Computed values

Compound & Space group & Theory & Magnetization M [μB per atom] \\
\hline
Ba$_{2}$CaSi$_{2}$O$_{5}$Br$_{4}$ & #90 & r2SCAN & 0.00 \\